{"formula": "Er2RhSi3", "sg": "P63/mmc", "case": "neutral point defect V_Er, 2b position, fractional coordinates (0, 0, 0.25), erbium-rich conditions", "xc": "DFT-r2SCAN", "defect formation enthalpy ΔH_f [eV]": 4.55}
{"formula": "Zr3O3N2", "sg": "Cmcm", "case": "point defect Zr_i", "xc": "DFT-HSE06", "remark": "further charges may be stable", "transition level ε(+1/0) measured from the VBM [eV]": 3.26, "donor ionization energy (+1/0) [eV]": 0.82}
{"formula": "C12H10CdN2O8", "sg": "P2/c", "case": "F on O's site, site 4g at 0.04 0.2 0.61, in equilibrium with the phases into which the crystal would decompose", "xc": "r2SCAN+rVV10 with HSE06 band edges", "remark": "further charges may be stable", "E_f(q = +1, E_F = E_VBM) [eV]": -1.02}
{"formula": "Pb2Bi2Te5", "sg": "P-3m1", "case": "(10-11) slab, outermost layer Te, subsurface Te, Pb, Bi, Pb, Te and Te", "xc": "r2SCAN+rVV10", "E_vac − E_F [eV]": 5.00}
{"formula": "Sb2S3", "sg": "P-1", "case": "S vacancy, site 2i at 0.28 0.43 0.61", "xc": "r2SCAN+rVV10 with HSE06 band edges", "remark": "further charges may be stable; From another starting structure this defect rearranged the whole cell, so a lower form exists, its energies are upper limits, and its levels may be wrong", "transition level ε(+2/0) measured from the VBM [eV]": 0.51, "transition level ε(+2/0) measured down from the CBM [eV]": 1.93, "acceptor ionization energy (0/-1) [eV]": 2.25, "transition level ε(0/-1) measured down from the CBM [eV]": 0.19, "transition level ε(-1/-2) measured from the VBM [eV]": 2.28, "transition level ε(-1/-2) measured down from the CBM [eV]": 0.16}
{"formula": "BaYCuTe3", "sg": "Cmcm", "case": "point defect V_Cu", "xc": "r2SCAN+rVV10 with HSE06 band edges", "acceptor ionization energy (0/-1) [eV]": 0.02, "transition level ε(0/-1) measured down from the CBM [eV]": 1.14}
{"formula": "PrInO3", "sg": "Pnma", "case": "In on Pr's site", "xc": "r2SCAN with HSE06 band edges", "remark": "further charges may be stable", "zero-phonon energy for hole capture at a centre of charge -2 [eV]": 3.54, "d_FC (hole capture, initial charge state -2) [eV]": 0.94, "mean energy of the phonons coupled to hole capture by a centre of charge -2 [meV]": 49, "lower bound on the electron–phonon coupling strength (Huang–Rhys S) for hole capture at defect charge -2": 19.0, "classical activation energy for non-radiative capture of a hole by the defect with charge -2 [eV]": 1.80, "free-to-bound emission peak (radiative hole capture, initial q = -2) [eV]": 2.60}
{"formula": "Bi3InO6", "sg": "R-3", "case": "interstitial H, in the growth that favours it most", "xc": "r2SCAN with HSE06 band edges", "E_f(q = +1, E_F = E_VBM) [eV]": -1.24, "E_f(q = -1, E_F = E_VBM) [eV]": 3.79}